Simulation summary

crystal	symmetry	system	method	remark	overall reaction energy per atom removed [eV]
surface-fluorinated α-Al2O3(0001), 10.2 F nm⁻²	-	reaction Al* + 3 F* + 3 CH3OH(g) → Al vacancy + Al(OCH3)3(g) + 3 HF(g) at a top Al atom (originally bonded to 3 F and 3 O), in a rebuilt form of the surface, 1.37 nm² cell	r²SCAN+rVV10	this method missed its lab check on which materials etch; the starting site has a lower form; the surface has many rebuilt forms, and lower ones may exist	6.29
bulk solid HfF4	C2/c	etch reaction HfF4(s) + HCOOH(g) → HfF3(HCOO)(g) + HF(g)	r²SCAN+rVV10	-	2.91
LaF3(0001)	-	reaction La* + 3 F* + pyridine(g) → La vacancy + LaF3(py)(g) (py = pyridine) at a top La atom (originally bonded to 9 F), 1.33 nm² cell	HSE06-D3(BJ)//r²SCAN+rVV10	not checked against measurements	4.78
Ir(s)	Fm-3m	etch reaction Ir(s) + 2 HCl(g) + 3 CO(g) → IrCl2(CO)3(g) + H2(g)	RPBE//r²SCAN+rVV10	only r2SCAN+rVV10 has a lab check's verdict	-1.23
InF3(01-12)	-	reaction In* + 3 F* + 2 H2(g) → In vacancy + InH2F(g) + 2 HF(g) at a top In atom (originally bonded to 6 F), 1.17 nm² cell	HSE06-D3(BJ)//r²SCAN+rVV10	r2SCAN+rVV10 missed its lab check on which materials etch	5.10
bulk solid MnCl2	R-3m	etch reaction MnCl2(s) + 2 NH3(g) → MnCl2(NH3)2(g)	r²SCAN+rVV10	-	0.26
bulk solid CoCl2	R-3m	etch reaction CoCl2(s) + DME(g) → CoCl2(DME)(g) (DME = 1,2-dimethoxyethane)	rev-vdW-DF2//r²SCAN+rVV10	only r2SCAN+rVV10 has a lab check's verdict	0.68
MgF2(110)	-	reaction Mg* + 2 F* + 2 CO(g) → Mg vacancy + MgF2(CO)2(g) at a top Mg atom (originally bonded to 5 F), 1.58 nm² cell	rev-vdW-DF2//r²SCAN+rVV10	not checked against measurements	4.64
fluorinated monoclinic HfO2(-111), with 18.3 F per nm²	-	reaction Hf* + 4 F* + 2 CH3OH(g) → Hf vacancy + HfF2(OCH3)2(g) + 2 HF(g) at a top Hf atom (originally bonded to already come out onto the surface, 6.3 Å from its site, and has 6 F), in a rebuilt form of the surface, 1.31 nm² cell	ωB97M-V//r²SCAN+rVV10	r2SCAN+rVV10 missed its lab check on which materials etch; the surface has many rebuilt forms, and lower ones may exist; the surface is metastable, as it has a lower form	3.70
bulk LaCl3	P63/m	etch reaction LaCl3(s) + NH3(g) → LaCl3(NH3)(g)	ωB97M-V//r²SCAN+rVV10	only r2SCAN+rVV10 has a lab check's verdict	2.50
bulk solid AlF3	R-3c	etch reaction AlF3(s) + 2 NH3(g) → AlF(NH2)2(g) + 2 HF(g)	rev-vdW-DF2//r²SCAN+rVV10	only r2SCAN+rVV10 has a lab check's verdict	4.66
ZnF2(110)	-	reaction Zn* + 2 F* + 2 CO(g) → Zn vacancy + ZnF2(CO)2(g) at a top Zn atom (originally bonded to 5 F), 1.65 nm² cell	rev-vdW-DF2//r²SCAN+rVV10	not checked against measurements	2.71